[GGA-PBEsol] Ga2SbBi (R3m, No. 160), lattice parameters set to Al2SbBi values (remark: without LO-TO splitting): highest zone-center phonon frequency = 200 cm-1
[PET-OMat-S (machine-learned potential)] Ru5Pt (P-6m2) (remark: without LO-TO splitting): highest zone-center phonon frequency = 261 cm-1
[GGA-PBE] WMoO6, two-dimensional crystal, uniaxial strain εxx = +1.2%, x ∥ shortest lattice vector (remark: doubtful): ionization energy = 8.09 eV
[GGA-PBEsol] MgZnO2 (R3m, No. 160): static dielectric constant = 7.6
[GGA-PBEsol] ScGaZnO4 (Imma): density = 5.208 g/cm³, mean distance to the nearest neighbour = 2.005 Å, lattice constant a = 5.978 Å, lattice constant b = 6.115 Å, lattice constant c = 8.516 Å, mean distance from the Sc site to its 6 nearest neighbours = 2.089 Å
[PET-OMat-S (machine-learned potential)] GeSiO4 (I41md, No. 109): volume = 8.9 Å³/atom
[GGA-PBEsol] InAlN2 (I-42d) (remark: doubtful: it includes the strain energy of another functional's geometry): formation energy = -0.74 eV/atom
[GGA-PBEsol] GeSi6C7 (R3m, No. 160), lattice parameters set to SnSi6C7 values: hole mass (harmonic mean over directions) = 0.593 m_e